rev-vdW-DF2 run on H2* → 2 H* on Al-terminated Al3Ta(110) with 17.2 Al atoms per nm² preadsorbed, simulation cell of 1.4 nm² in the surface plane (remark: this method missed its lab check on clean surfaces' barriers) finished: reverse reaction barrier with respect to separately adsorbed products = 1.07 eV, TS energy vs. gas-phase reactant = 1.10 eV, transition-state energy relative to that on the clean surface, both referenced to the gas phase = 0.16 eV
optB88-vdW//rev-vdW-DF2 run on surface reaction Si3H8_ad → SiH3SiHSiH3_ad + H_ad on Si-terminated Mo3Si(110) in the presence of 5.9 coadsorbed I per nm², simulation cell of 1.35 nm² in the surface plane (remark: the same calculation in rev-vdW-DF2 missed its lab check on clean surfaces' barriers; it may split as it lands; the layer rearranges into a higher form than its reference, and a lower one may exist) finished: activation energy from the adsorbed reactant = 1.29 eV
LAK on r2SCAN geometries run on InAs (F-43m) with Sc on 1.56% of the In sites (2.8×10²⁰ cm⁻³), periodic array of neutral dopants, at the undoped r2SCAN+rVV10 lattice, no spin-orbit coupling (remark: not checked against measurements) finished: second Sc d level from the bottom in the conduction band, centroid E − E_VBM = 2.40 eV, lower edge of the second-lowest Sc d resonance in the conduction band relative to the valence band maximum = 2.36 eV, top of the second-lowest Sc d level in the conduction band above the valence band edge = 2.56 eV, occupation of the second-lowest Sc d level in the conduction band = 0.0 %, fraction of the second-lowest Sc d conduction-band state localized on Sc = 44 %
PBEsol on r2SCAN geometries run on Pd2Si [P-62m], solute Ge atoms, element-rich limits at μi = μi(pure element) or where a vacancy formation energy reaches zero, other compounds neglected (remark: the same calculation in r2SCAN missed its lab check; this route is in doubt) finished: equilibrium Ea for Pd-vacancy-assisted diffusion from the ground-state site, Pd-rich = 6.16 eV, equilibrium activation energy Q for diffusion via Pd vacancies in the Si-rich limit, measured from its lowest-energy site = 1.74 eV
harmonic transition-state theory on RPBE//rev-vdW-DF2 run on surface step NiCl2* → NiCl* + Cl* on the Ni termination of δ-Ni2Si(100) (cell axes b < a < c) covered beforehand with 7.6 CH3 per nm², simulation cell of 1.05 nm² in the surface plane (remark: the saddle has no imaginary mode on a rigid slab; the layer rearranges into a higher form than its reference, and a lower one may exist; the search may have missed a lower arrangement of the layer; the reactant is unbound in this method, so this means little) finished: decadic logarithm of the forward rate coefficient in s⁻¹ at 200 °C = 10.5, decadic logarithm of the forward rate coefficient in s⁻¹ at 300 °C = 10.8, decadic logarithm of the forward rate coefficient in s⁻¹ at 400 °C = 11.1
rev-vdW-DF2 run on a-SiO2 with 4.1 surface OH sites per nm², band of the O-H stretch of hydrogen-bonded OH bonded to Si (the highest in wavenumber of 3 such; one mode per cell) at the reacting site after the step O-H* + SiMe3(OEt) → O-SiMe2(OEt)* + CH4, lateral cell size 1.5 nm² (remark: one small patch, and a learned potential made the glass; the product may have lower forms) finished: d_avg of the bonds involved in the stretching mode = 0.993 Å
ωB97M(2) with measured sublimation enthalpies run on reaction Ni(iPr-dad)2(g) + 10/3 (CH3)2NNH2(g) → Ni(s) + 32/3 CH3NCH2(g) + 4/3 CH4(g), iPr-dad: 1,4-diisopropyl-1,4-diazabutadiene (remark: the same calculation in ωB97M-V missed its lab check) finished: enthalpy change of the reaction at 298 K = 5.33 eV
DFT (PBEsol) run on Ta [Im-3m], randomly placed Re atoms on Ta sites, 3.0 per 100 lattice sites finished: r.m.s. atomic displacement √⟨u²⟩ relative to the lattice sites = 0.03 Å, peak principal strain w.r.t. the perfect crystal of equal volume, any cell, error up to 2 percentage points = 0.3 %
DFT (r2SCAN) run on TaTiN2 [I4_1/amd], Be_Ti center, chemically ordered alloy (remark: not checked against measurements) finished: dissolution energy of Be with elemental bulk Be and Ti as reference states = 1.74 eV
CCSD(T)//ωB97X-D3(BJ) run on gas-phase formation of Ti(SiCl3)Cl3 and CH4 from Ti(CH3)Cl3 and SiHCl3 by silylation (remark: not checked against measurements) finished: ΔH of reaction at 298 K = -0.8 kJ/mol
DD-PBE0 on HSE06 geometries run on c-Si, Au_Si-Cr_i, charge 0, spin 3/2, about C3v symmetry, nucleus: Cr with 9 Si at 2.51 to 2.75 Å and 1 Au at 2.61 Å, part of the defect and with the most spin (remark: transition-metal guests' couplings missed their lab check; may be spin-contaminated; sensitive to the k-mesh; the orbital term is left out, and may be large) finished: ⁵³Cr isotropic HFCC a_iso = 9.94 MHz, axial part (A∥ − A_iso)/2 of the ⁵³Cr hyperfine tensor = 1.17 MHz
DFT (r2SCAN) run on amorphous In-Ga-Zn oxide (In:Ga:Zn = 4:1:1), O atom (bonded to 3 In and 1 Ga; 3.27 Å from the defect) at an O vacancy (charge 0; the missing O was bonded to 3 In and 1 Zn; nearest metals In at 1.9 Å, In at 2.2 Å, Zn at 2.5 Å, In at 2.6 Å and Ga at 3.2 Å) (remark: such values missed their lab check; a learned potential made the glass; the sign means little, as η is near 1) finished: nuclear quadrupole coupling constant C_Q of ¹⁷O = -2.07 MHz, η (EFG) = 0.94